Calculated properties

[DFT-HSE06] IrSbO3 (space group #148): theoretical smallest valence-to-conduction band separation at the same k-point = 2.01 eV
[DFT-HSE06] orthorhombic ZrMo2O8: theoretical smallest valence-to-conduction band separation at the same k-point = 4.97 eV, D_calc = 3.39 g/cm^3, ΔE vs. competing phases = -44 meV/atom; vs lab value: ZrMo2O8 (monoclinic, C2/c): density 4.771 g/cm³ (powder, X-ray density, X-ray diffraction)
[DFT-HSE06] KAl2PSe2 (space group #115): theoretical smallest valence-to-conduction band separation at the same k-point = 2.66 eV
[DFT-HSE06] Na2LiSi2B6 (space group #164): theoretical smallest valence-to-conduction band separation at the same k-point = 2.04 eV
[DFT-HSE06] PbGe6O14 (space group C2/m): theoretical smallest valence-to-conduction band separation at the same k-point = 2.72 eV, theoretical E_g^SOC = 2.74 eV
[DFT-HSE06] Tb6IrI10 (space group #2) (remark: 4f levels left out): theoretical smallest valence-to-conduction band separation at the same k-point = 0.54 eV
[DFT-HSE06] Cd2GeSiN4 (space group #7): theoretical smallest valence-to-conduction band separation at the same k-point = 3.02 eV, theoretical E_g^SOC = 2.60 eV, D_calc = 6.38 g/cm^3, ΔE vs. competing phases = 74 meV/atom
[DFT-HSE06] ordered Ga0.75Al0.25Sb (space group #215): theoretical smallest valence-to-conduction band separation at the same k-point = 1.09 eV
[DFT-r2SCAN] HgZn2Si3As6 (space group Pna21): theoretical smallest valence-to-conduction band separation at the same k-point = 1.28 eV
[DFT-HSE06] HgZn2Se3 (space group #9): theoretical smallest valence-to-conduction band separation at the same k-point = 1.43 eV
[r²SCAN+rVV10] ZrSeS (space group P-31m): theoretical smallest valence-to-conduction band separation at the same k-point = 0.86 eV
[DFT-HSE06] Sr3CuMgP2F3 (space group #164): theoretical smallest valence-to-conduction band separation at the same k-point = 1.75 eV
[DFT-HSE06] orthorhombic PdSe2: theoretical smallest valence-to-conduction band separation at the same k-point = 1.24 eV
[r²SCAN+U] In2V2O7 (space group #12): theoretical smallest valence-to-conduction band separation at the same k-point = 0.75 eV
[DFT-HSE06] rock salt SrO: theoretical smallest valence-to-conduction band separation at the same k-point = 4.88 eV, theoretical E_g^SOC = 4.77 eV, D_calc = 5.03 g/cm^3, ΔE vs. competing phases = -777 meV/atom; vs lab value: smallest direct gap 5.79 eV (NaCl type, single crystal, 2 K, direct gap at X point), band gap 5.8 eV, density 4.99 g/cm³ (rock salt, 300 K, X-ray density)
[DFT-HSE06] ordered GaSb0.75As0.25 (space group #121): theoretical smallest valence-to-conduction band separation at the same k-point = 0.86 eV, theoretical E_g^SOC = 0.65 eV; vs lab value: GaSb0.75As0.25 (alloy, F-43m): band gap 0.68 eV (polycrystal, 300 K, optical)
[DFT-HSE06] NaLiCdSiSe4 (space group Pc): theoretical smallest valence-to-conduction band separation at the same k-point = 2.66 eV, theoretical E_g^SOC = 2.65 eV
[DFT-HSE06] MgIn2Te4 (space group I-4): theoretical smallest valence-to-conduction band separation at the same k-point = 2.03 eV, theoretical E_g^SOC = 1.72 eV
[DFT-HSE06] BaSnSeS (space group #14): theoretical smallest valence-to-conduction band separation at the same k-point = 2.19 eV, theoretical E_g^SOC = 2.09 eV
[DFT-HSE06] α-AlF3 (space group #167): theoretical smallest valence-to-conduction band separation at the same k-point = 10.52 eV; vs lab value: band gap 11.0 eV (approximate value)
[HSE06+D3] K2NaGaAs2 (space group #72): theoretical smallest valence-to-conduction band separation at the same k-point = 1.97 eV, theoretical E_g^SOC = 1.91 eV, D_calc = 3.51 g/cm^3, ΔE vs. competing phases = -55 meV/atom; vs lab value: density 3.25 g/cm³ (X-ray density)
[DFT-HSE06] GaVI2Br (space group Cmcm): theoretical smallest valence-to-conduction band separation at the same k-point = 3.20 eV
[DFT-HSE06] Ag2S (space group #63): theoretical smallest valence-to-conduction band separation at the same k-point = 1.85 eV, theoretical E_g^SOC = 1.84 eV, D_calc = 6.10 g/cm^3; vs lab value: Ag2S (P21/c): band gap 1.1 eV (approximate value), band gap 1.1 eV, density 7310 kg/m³
[DFT-HSE06] NaBiO3 (space group #201): theoretical smallest valence-to-conduction band separation at the same k-point = 2.24 eV
[DFT-HSE06] Rb2AgVSe4 (space group #70): theoretical smallest valence-to-conduction band separation at the same k-point = 2.09 eV
[DFT-HSE06] SiC (space group #166): theoretical smallest valence-to-conduction band separation at the same k-point = 4.10 eV; vs lab value: SiC (cubic, F-43m): smallest direct gap 6.0 eV (300 K)
[r²SCAN+rVV10] Cs2TlBiSe3 (space group #198): theoretical smallest valence-to-conduction band separation at the same k-point = 1.85 eV
[DFT-HSE06] Hf2TiO6 (space group P21/c): theoretical smallest valence-to-conduction band separation at the same k-point = 4.55 eV, theoretical E_g^SOC = 4.55 eV
[DFT-HSE06] CaTiSiO5 (space group C2/c): theoretical smallest valence-to-conduction band separation at the same k-point = 4.84 eV, D_calc = 3.54 g/cm^3, ΔE vs. competing phases = -15 meV/atom; vs lab value: density 3.5 g/cm³ (titanite)
[DFT-HSE06] Ni7Ga2O10 (space group P-1): theoretical smallest valence-to-conduction band separation at the same k-point = 4.11 eV, D_calc = 6.53 g/cm^3, ΔE vs. competing phases = 61 meV/atom
[r²SCANh] VFeOsAl (space group #216): theoretical smallest valence-to-conduction band separation at the same k-point = 0.89 eV, D_calc = 10.80 g/cm^3, ΔE vs. competing phases = 92 meV/atom
[DFT-HSE06] SnV2I6 (space group #162): theoretical smallest valence-to-conduction band separation at the same k-point = 2.75 eV